We ran r2SCAN on RuCo2CuAl4 [I4/mmm] (+1.5% biaxial strain in the (001) plane) and found that its DOS within ~0.2 eV of E_F is 0.410 states/eV per atom, its E_strain is 3.844 meV per atom and its mean in-plane normal stress in the tension-positive convention is 3.095 GPa.

We ran MS-B86bl on WTe₂F [R-3m, no. 166] and found that its DOS within ~0.2 eV of E_F is 0.513 states/eV per atom and its mean carrier speed at the Fermi energy is 4.379 10⁵ m/s.

When HfTaCN [P3m1, no. 156] (in the HfMoCN lattice) is calculated with vdW-DF-C09, the DOS within ~0.2 eV of E_F is 0.431 states/eV per atom.

We ran r2SCAN on Hf₂Nb₃Te₄ (hafnium niobium telluride) [Cm, no. 8] (shear strain of +3.6% between the [001] and [010] directions) and found that its DOS within ~0.2 eV of E_F is 0.393 states/eV per atom, its E_strain is 5.035 meV per atom and its shearing stress is 1.931 GPa.

We ran PBEsol on Sc₂TiInO₆ (scandium titanium indium oxide) [R3, no. 146] (in the Sc₂TiBiO₆ lattice) and found that its DOS within ~0.2 eV of E_F is 0.450 states/eV per atom.

We ran PBEsol on Ni3Au2AgSn2 [Amm2] and found that its DOS within ~0.2 eV of E_F is 0.591 states/eV per atom.

When IrCo4 [C2/m] (-2.4% uniaxial strain along [100], other dimensions held) is calculated with PBEsol, the DOS within ~0.2 eV of E_F is 1.500 states/eV per atom, the spin polarisation near the Fermi level is -13.24 %, the largest local spin magnetic moment μ_spin is 1.417 Bohr magnetons, the E_strain is 9.290 meV per atom and the uniaxial normal stress (compression negative) is -11.16 GPa.

We ran PBEsol on intermetallic MnFe₅Co₂ [Pmmm, no. 47] (in the MnFe₅Pd₂ lattice) and found that its DOS within ~0.2 eV of E_F is 0.826 states/eV per atom, its spin polarisation near the Fermi level is -9.37 % and its largest local spin magnetic moment μ_spin is 2.964 Bohr magnetons.

When Co₄Al₃Si (cobalt aluminum silicide) [R3, no. 146] is calculated with r2SCAN, the DOS within ~0.2 eV of E_F is 0.757 states/eV per atom.

We ran PBEsol on TiAg2Al [Fm-3m] and found that its DOS within ~0.2 eV of E_F is 0.561 states/eV per atom, its mean carrier speed at the Fermi energy is 4.029 10⁵ m/s, its arithmetic mean of the Voigt and Reuss shear moduli is 32.37 GPa, its Hill Young's modulus E_H is 89.68 GPa, its single-crystal elastic constant C11 is 137.9 GPa and its single-crystal elastic constant C12 is 126.1 GPa.

We ran optB88-vdW+SOC on intermetallic Mg₃Pt₄Ga [P4/mmm, no. 123] and found that its DOS within ~0.2 eV of E_F is 0.268 states/eV per atom.

We ran PBEsol on Zr₆CrAs₂ (zirconium chromium arsenide) [P-62m, no. 189] (at 20 gigapascals) and found that its DOS within ~0.2 eV of E_F is 0.649 states/eV per atom.